First-principles data

[LAK with a full core hole on r2SCAN geometries] low-density amorphous InGaZnO₄ (4.75 g/cm³), O atom (neighbours Zn at 1.84 Å (which has 3 O), Zn at 1.91 Å (4 O), In at 2.02 Å (4 O)), quench 6, defect-free, rearranged to lower energy, 1 eV broadening, energies calibrated to expt. ZnO peak (remark: not checked against measurements; a learned potential made the glass): peak cross-section of the O K-edge absorption (1st of 3 peaks) = 1.08 Mb, peak cross-section of the O K-edge absorption (2nd of 3 peaks) = 0.68 Mb, peak cross-section of the O K-edge absorption (3rd of 3 peaks) = 0.47 Mb
[LAK with a full core hole on r2SCAN geometries] amorphous In-Ga oxide (In:Ga = 1:5), O atom (neighbours Ga at 1.81 Å (which has 4 O), Ga at 1.85 Å (4 O), Ga at 1.97 Å (5 O)), defect-free, quenched sample 1, 1 eV broadening, energy scale calibrated to ZnO's measured peak (remark: not checked against measurements; a learned potential made the glass): peak cross-section of the O K-edge absorption (1st of 2 peaks) = 1.26 Mb, peak cross-section of the O K-edge absorption (2nd of 2 peaks) = 0.39 Mb
[LAK with a full core hole on r2SCAN geometries] amorphous In-Zn oxide (In:Zn = 5:1), O atom (of a hydroxyl; neighbours In at 2.13 Å (which has 6 O), In at 2.29 Å (5 O), In at 2.36 Å (6 O); H at 0.968 Å; 0.97 Å from the defect) at interstitial H (charge +1; as a hydroxyl; nearest metals In at 2.5 Å, In at 2.6 Å, In at 2.7 Å, In at 2.8 Å and In at 3.2 Å), 1 eV broadening, energy scale calibrated to ZnO's measured peak (remark: not checked against measurements; a learned potential made the glass): peak cross-section of the O K-edge absorption (1st of 2 peaks) = 1.32 Mb, peak cross-section of the O K-edge absorption (2nd of 2 peaks) = 0.94 Mb
[r2SCAN with half a core hole] amorphous Ga-Zn oxide (Ga:Zn = 1:5), O atom (neighbours Zn at 1.98 Å (which has 4 O), Zn at 2.02 Å (4 O), Zn at 2.10 Å (3 O), Zn at 2.16 Å (4 O), Zn at 2.30 Å (4 O); 2.86 Å from the defect) at an O vacancy (charge 0; the missing O was bonded to 4 Zn; nearest metals Zn at 1.5 Å, Zn at 1.5 Å, Zn at 1.9 Å, Zn at 2.4 Å and Zn at 3.4 Å), 1 eV broadening, energy scale calibrated to ZnO's measured peak (remark: not checked against measurements; a learned potential made the glass): peak cross-section of the O K-edge absorption (1st of 3 peaks) = 0.95 Mb, peak cross-section of the O K-edge absorption (2nd of 3 peaks) = 1.09 Mb, peak cross-section of the O K-edge absorption (3rd of 3 peaks) = 0.40 Mb